compound, space group, system, functional, E_surf [J/m2]
NiPS3, No. 12, "(011) surface plane, S termination above S, NiP and S", r2SCAN+rVV10, 0.45
hexagonal delafossite AgFeO2, -, "(11-20) surface plane, AgFeO2 termination above AgFeO2", r2SCAN+U, 1.03
Pd4B, No. 15, "(11-1) surface plane, Pd termination above Pd, Pd and PdB", r2SCAN, 1.56
Au2Al, Pnma, "(013) surface, ending in AuAl over Au", r2SCAN, 1.09
CsDyZnSe3, No. 63, "(010) surface plane, Cs termination above 2 Se", r2SCAN+rVV10, 0.47
Ga2SiSe, No. 122, "(001) surface plane, half a layer of Ga termination above SiSe", r2SCAN, 0.99
AuAl, P21/m, "(110) surface, ending in Al over Al and 2 Au", r2SCAN, 0.99
CaNi(CO3)2, No. 148, "(01-12) surface plane, C termination above O", r2SCAN+U, 0.77
LaCo5P3, No. 63, "(100) surface plane, LaCo5P3 termination above LaCo5P3", r2SCAN, 1.95
CsCl-type LaIn, No. 221, "(111) surface plane, half a layer of In termination above La", r2SCAN, 0.91
Bi(TeO3)I, P21/c, "(100) surface, ending in I over Te", r2SCAN+rVV10, 0.17
Ti2AlN, No. 194, "(10-10) surface plane, half a layer of N termination above Ti2Al", r2SCAN, 2.42
Cu3AlSe4, No. 121, "(101) surface plane, half a layer of Cu termination above Se, Cu, Se and Al", r2SCAN, 0.55
VOF3, No. 14, "(001) surface plane, F termination above O", r2SCAN+rVV10, 0.28
Ba7B4S13, C2/c, "(110) surface, ending in half a plane of Ba2S2 over S", r2SCAN+rVV10, 0.72
Ga2SnSe4, No. 66, "(011) surface plane, 2 Se termination above Ga", r2SCAN+rVV10, 0.28
Sr6In2N, No. 225, "(110) surface plane, 2 Sr termination above Sr2In2N", r2SCAN, 0.63
EuRu2Ge2, I4/mmm, "(001) surface, ending in half a plane of Eu over Ge", r2SCAN, 1.14
TlCu4S3, P4/mmm, "(001) surface, ending in half a plane of Tl over S", r2SCAN, 0.21
YFeSi2, No. 11, "(100) surface plane, Y termination above Si", r2SCAN, 1.54
tolovkite (IrSbS), P213, "(100) surface, ending in SbS over Ir", r2SCAN, 1.25
Ba7Ca2Mn3Cr2O20, No. 12, "(001) surface plane, O termination above half a layer of Ba and Cr", r2SCAN+U, 0.68
BaAs3, No. 12, "(100) surface plane, As termination above 2 As", r2SCAN+rVV10, 0.62
BaPr2MnS5, No. 140, "(102) surface plane, Pr termination above S", r2SCAN, 0.67
hexagonal YPdAl, -, "(10-10) surface plane, Y termination above Pd", r2SCAN, 1.46
FeAlF6, R-3, "(01-12) surface, ending in F over 2 F", r2SCAN+U, 0.89
normal spinel Mg2TiO4, -, "(111) surface plane, half a layer of Mg termination above 4 O", r2SCAN, 2.15
Zr5C4, No. 166, "(0001) surface plane, Zr termination above C", r2SCAN, 1.34
pyrite-type PtSb2, -, "(111) surface plane, 3 Sb termination above Sb", r2SCAN, 1.11
RbEr2Cu3S5, No. 63, "(001) surface plane, half a layer of RbCuS termination above S", r2SCAN, 0.54
Ni6Si2B, P-62m, "(10-10) surface, ending in Ni over Si", r2SCAN, 2.34
ZrS, No. 129, "(110) surface plane, ZrS termination above ZrS", r2SCAN, 0.71